Computed values

NbHfCaKO6 (F-43m) by DFT (r2SCAN) => calculated band gap 2.97 eV
MnNbCl6 (P-31m) by DFT-LDA => largest spin moment on one atom 3.945 μB